zincite (ZnO), oxygen divacancy, μ_tot(q = +2) = 0 μB, μ_tot(q = +1) = 1 μB; HSE06 (remark: one charge is never the lowest (negative U); from an extrapolated curve; such values missed their lab check); relaxation energy (charge +1, from the geometry of charge +2): 1.00 eV; Huang Rhys factor (charge +1, from the geometry of charge +2): 57
InGaZnO4 (amorphous), O atom (bonded to 1 In, 2 Ga and 1 Zn; to 2 Ga and 1 Zn without the defect; 3.69 Å from the defect) at interstitial H (charge -1; as H on metal; nearest metals In at 1.7 Å, Ga at 1.9 Å, Ga at 2.9 Å, In at 3.4 Å and In at 3.5 Å); HSE06 on r2SCAN geometries (remark: such values missed their lab check; a learned potential made the glass; usually not the lowest form at this charge); quadrupole coupling C_Q of ¹⁷O: 1.46 MHz
clean C54-TiSi2(001) slab, O atom (bonded to Mo, and to Ti of the surface) of intact adsorbed MoO2Cl2, adsorption density 0.64 nm⁻²; r2SCAN+rVV10 (remark: the thin slab distorts; the surface is metastable, as it has a lower form; partly dissociated, with a bond stretched by over 18%; at best metastable, as a reacted form is lower); bond length O-Mo: 1.86 Å; bond length O-Ti (to the surface): 1.87 Å; height above the adsorbate-free surface's top heavy atom: 2.0 Å
HfO2 (polar orthorhombic, No. 29) doped with Y and Ta on 6.25% and 6.25% of the cation sites respectively, (001) growth plane, +2% biaxial strain, disorder represented by a single quasi-random Hf28Y2Ta2O64 supercell; r2SCAN+rVV10; effective coordination number of Y: 6.7; mean bond length of Y: 2.277 Å; effective coordination number of Hf: 6.6; mean bond length of Hf: 2.143 Å; effective coordination number of Ta: 6.3; mean bond length of Ta: 2.046 Å
gas-phase dissociative electron attachment e⁻ + GeH3(iBu) → GeH2(iBu)⁻ + H; CCSD(T)//ωB97X-D3(BJ) (remark: not checked against measurements); thermochemical threshold energy at 0 K: 2.08 eV
tetragonal (P42/nmc) Hf0.5Zr0.5O2 co-doped with 12.5 at.% Ga and 12.5 at.% Ta (cation basis), cell and ions relaxed to zero stress, single Hf12Zr12Ga4Ta4O64 SQS cell; r2SCAN+rVV10 (remark: the tetragonal cell is distorted, and is tetragonal only on average); density: 8.283 g/cm³
amorphous HfO2 surface with an OH density of 6.7 nm⁻², (cyclopentadienyl)tris(dimethylamido)hafnium adsorbed on a full inhibitor layer of butylphosphonic acid (bound by BuPO3H2 + OH* → PC4H10O3* + H2O; 3.3 per nm²), less one molecule per cell,, slab cell with a surface area of 1.19 nm²; transition-state theory on optB88-vdW//r2SCAN+rVV10 (remark: not checked against measurements; one patch of a glass that a learned potential made; with estimated vibrations); Arrhenius activation energy of molecular desorption (250 °C): 1.38 eV; log10 of the rate constant of molecular desorption in s⁻¹ (150 °C): 2.6; log10 of the rate constant of molecular desorption in s⁻¹ (250 °C): 5.8; log10 of the rate constant of molecular desorption in s⁻¹ (350 °C): 7.9
loss of one O atom from adsorbed HCHO to the Ir(211) surface, leaving CH2* and O*; r2SCAN+rVV10//rev-vdW-DF2 (remark: the same calculation in rev-vdW-DF2 missed its lab check); activation barrier from the adsorbed reactant: 1.05 eV; energy of the transition state relative to the gas-phase reactant: -1.00 eV
anatase TiO2 [I41/amd, #141], migration of the Co interstitial, path: the lowest for long-range travel, charge +3; HSE06 (remark: not checked against measurements); migration barrier: 1.02 eV
otherwise H-covered 4H-SiC(000-1), reaction SiH3* → SiH3(g) (desorption of a radical) at a surface C atom, a neighbouring C bears H, 0.98 nm² cell; ωB97M-V//r2SCAN+rVV10 (remark: not checked against measurements); desorption energy: 4.40 eV
oxygen interstitial (O_i) in a-In-Ga-Zn-O with In:Ga:Zn = 5:1:6, at a site where it rests at charge 0 as a peroxide ion, with O bonded to In at 2.20 Å, In at 2.28 Å, In at 2.55 Å, and O bonded to In at 2.23 Å, In at 2.28 Å, Zn at 2.40 Å, Fermi level at the conduction band minimum, against ½O2; r²SCAN (remark: a learned potential made the glass; not checked against measurements, and a related check on crystals missed; one site in one model; includes a lasting rearrangement of the glass); formation energy (charge -2): -0.42 eV
[Y(H2O)8]³⁺(aq) + NO3⁻(aq) ⇌ [Y(NO3)(H2O)7]²⁺(aq) + H2O, ligand, in any protonation state: nitrate; PBE0-D3(BJ)/SMD//B3LYP-D4 with 12 explicit outer waters (remark: the same calculation in ωB97M-V/SMD missed its lab check; the method's mean absolute error on like measurements is 2.2 log units); log10 of the binding constant at 25 °C: 3.8
amorphous SiO2 surface with an OH density of 4.1 nm⁻², reaction O-H* + (O)2WF4* → (O)3WF3* + HF (later ligand exchange; following O-H* + WF6 → O-WF5* + HF and then O-H* + O-WF5* → (O)2WF4* + HF; the grafted W is bonded to two O of the surface), lateral cell area of 1.45 nm²; transition-state theory on HSE06-D3(BJ)//r2SCAN+rVV10 (remark: r2SCAN+rVV10 missed its lab check on barriers; a higher saddle may lie on the way; may be largely strain; one patch of a glass that a learned potential made); log10 of the rate constant of crossing the barrier in s⁻¹ (100 °C): -16.7; log10 of the rate constant of crossing the barrier in s⁻¹ (200 °C): -10.6; log10 of the rate constant of crossing the barrier in s⁻¹ (300 °C): -6.7; log10 of the rate constant of crossing the barrier in s⁻¹ (400 °C): -4.0
F-covered GaN(0001) (3 F per 4 topmost Ga); r2SCAN on r2SCAN+rVV10 geometries (remark: the slab has an unscreened polarization field); electronic dielectric constant (in the middle of a thin slab, along its normal): 5.4
reaction Al(CH3)3* → Al(CH3)2* + CH3* on Al-terminated θ-CuAl2(001) precovered with 2.2 dmap per nm², 1.83 nm² cell, dmap: 1-dimethylamino-2-propoxide; r2SCAN+rVV10//rev-vdW-DF2 (remark: the same calculation in rev-vdW-DF2 missed its lab check on clean surfaces' barriers; the surface itself rearranges; the layer rearranges into a higher form than its reference, and a lower one may exist; getting through the layer probably has a higher barrier; it binds differently on the clean surface; the clean surface's cell may differ in width); energy of the transition state less that on the clean surface, both relative to the gas: 0.64 eV
β-Si3N4 [P63/m], Sb on Si's site, charge -1, Sb relaxed off the site, like an interstitial beside a vacancy, no free-carrier scattering, 1e20 defects/cm³, averaged over directions; PBEsol (partly with r2SCAN force constants) + T-matrix and Boltzmann transport (remark: the same calculation in r2SCAN missed its lab check on dopants that give free carriers; the defect's scattering is probably a little low; this method makes the pure crystal's conductivity far too high; a defect's relative effect may be much too large); reduction of the lattice thermal conductivity at 300 K: 67 %